Simulation summary

* C7H5N3O in P21/c: HSE06 hybrid DFT computed band-gap energy 3.48 eV
* Na3In2CrO6 in C2/m: r2SCAN+U shifted to the HSE06 gap index of refraction at 589 nm for light polarized perpendicular to the ab-plane 1.84, n(589 nm) at 38° from the a axis 1.96, index of refraction at 38° to the b-axis for a wavelength of 589 nm 1.96
* Mg2Ta2O7 in P-1: r2SCAN meta-GGA mean net atomic charge of Mg from Bader analysis 1.76 e, mean net atomic charge of Ta from Bader analysis 3.03 e, mean net atomic charge of O from Bader analysis -1.37 e
* C17H17N3O2S in P21: r2SCAN+rVV10 shifted to the HSE06 gap refractive index n along [010] at λ = 589 nm 1.70, principal refractive index at 589 nm (axis nearly normal to the ab plane) 1.79, n(589 nm) at 7° from the a axis 1.83
* PdGe4 in Ccce: r2SCAN meta-GGA unscreened Drude plasma energy 4.34 eV, minimum Drude plasma frequency over polarization directions 3.67 eV, first (lowest) plasmon energy 17.32 eV, plasmonic figure of merit −ε′/ε″ at 633 nm 0.17, solar-weighted absorptance of an optically thick sample 30 %, luminous transmittance of a 10 nm thick film 10 %
* Mg2Ag3 in I4/mmm: r2SCAN meta-GGA mean net atomic charge of Mg from Bader analysis 1.56 e, mean net atomic charge of Ag from Bader analysis -1.04 e
* Sr4AlTaO8 in Cmmm: r2SCAN shifted to the HSE06 gap energy at which direct absorption first reaches 1 per micrometre 5.28 eV, computed onset energy in excess of the band gap Eg 0.32 eV, energy at which direct absorption first reaches 10 per micrometre 5.47 eV, α_dir(589 nm) 0.00 per μm, ideal PCE at 0.5 μm absorber thickness (direct transitions only) 0.0 %
* LiGaTeS in Cc: HSE06 hybrid DFT computed band-gap energy 3.04 eV
* AmTiO3Cl in C2/m: r2SCAN meta-GGA electron effective mass for density of states calculations 3.3 m_e, effective density of states in the conduction band at room temperature 1.5e+20 cm⁻³, energy offset of the next same-spin conduction band 0.05 eV, absolute energy difference between the majority- and minority-spin conduction band edges 1.31 eV, hole eff. mass 7.5 m_e, mh* (DOS) 6.4 m_e
* La2Rh2Ga3 in C2/m: r2SCAN meta-GGA real relative permittivity (n² − k²) at 633 nm -1.6, imaginary part of the dielectric function at 633 nm 19
* MgZn2Br6·6H2O in Immm: r2SCAN+rVV10 zz component of the Mg electric-field-gradient tensor in its principal axis system 0.47 ×10²¹ V/m², Mg quadrupolar asymmetry parameter ηQ 0.94, Mg quadrupolar coupling constant CQ (absolute value) 2.26 MHz, highest zero-field quadrupole resonance frequency of the Mg nuclei 0.603 MHz, zz component of the Zn electric-field-gradient tensor in its principal axis system 2.49 ×10²¹ V/m², Zn quadrupolar asymmetry parameter ηQ 0.24
* KSrF4 in I41/amd: r2SCAN meta-GGA formation energy per atom -3.05 eV per atom
* Sr4LaZn5 in P4/mmm: r2SCAN meta-GGA density of states at the Fermi level 0.67 per eV per atom
* Cu2HgSiSe2S2 in Fmm2: r2SCAN shifted to the HSE06 gap computed onset energy in excess of the band gap Eg 0.05 eV, energy at which direct absorption first reaches 10 per micrometre 2.26 eV, α_dir(589 nm) 8.6 per μm, ideal PCE at 0.5 μm absorber thickness (direct transitions only) 31.8 %
* CoMoSeO6 in P21212: r2SCAN+U+rVV10 band-gap shift per unit pressure -44.3 meV/GPa, computed V(dE_g/dV) 2.51 eV, computed dE_g^dir/d ln V 2.03 eV, d ln M/d ln V 0.05, modulus of hydrostatic compression 56.6 GPa
* BaCr(AsO4)2 in C2/m: r2SCAN+U C44 40.2 GPa, C55 44.2 GPa, C66 42.9 GPa, C15 -18.6 GPa, C25 -16.2 GPa, C35 -17.5 GPa
* BaYPt2Ga2 in P-3m1: r2SCAN meta-GGA computed band-gap energy 0.00 eV
* TlMnSnBr5 in C2/c: r2SCAN with spin–orbit coupling magnetocrystalline anisotropy constant 0.032 MJ/m³, magnetic anisotropy energy (MAE) 0.056 meV per magnetic atom
* CsTl2LaF6 in R3: r2SCAN meta-GGA Eg (r2SCAN, no SOC) 4.79 eV
* Y3RhIr2In3 in P-62m: r2SCAN meta-GGA Im ε_inter at ħω = 0.5 eV 92, Im ε_inter at ħω = 0.75 eV 65, Im ε_inter at ħω = 1 eV 30, Im ε_inter at ħω = 1.25 eV 28, Im ε_inter at ħω = 1.5 eV 22, Im ε_inter at ħω = 2 eV 13
* Zr4SiC2P in P-6m2: r2SCAN meta-GGA unscreened Drude plasma energy 3.17 eV, minimum Drude plasma frequency over polarization directions 1.75 eV, first (lowest) plasmon energy 18.68 eV, plasmonic figure of merit −ε′/ε″ at 633 nm 0.17, solar-weighted absorptance of an optically thick sample 47 %, luminous transmittance of a 10 nm thick film 29 %
* Sr2Mg5Zn4 in C2/m: r2SCAN meta-GGA Sr 4d projected DOS at the Fermi level (states/eV per Sr atom) 1.02, Zn 3d projected DOS at the Fermi level (states/eV per Zn atom) 0.005
* LaFeCuC in P4/nmm: r2SCAN meta-GGA magnetic moment per atom 0.00 μB per atom
* Hf4Rh12P in Im-3m: r2SCAN meta-GGA unscreened Drude plasma energy 4.00 eV, first (lowest) plasmon energy 10.39 eV, solar-weighted absorptance of an optically thick sample 43 %, luminous transmittance of a 10 nm thick film 17 %, avg. Im ε_inter for λ from 800 to 2500 nm 34